First-principles data

At the r2SCAN level, CaCCl [C2/m] shows a calculated Eg of 3.29 eV.
At the PBEsol level, Sr2CaNiSi [P-6m2] shows a calculated Eg of 0.00 eV.